| formula | space group | functional | remark | energy relative to the composition-weighted average of SrBa2PbTe4 and SrCd2PbTe4 in their P2/m forms [meV per atom] |
|---|---|---|---|---|
| SrBaCdPbTe4 | P-1 | DFT-PBEsol | doubtful: the cell and its end members may not have kept one structure | 55.52 |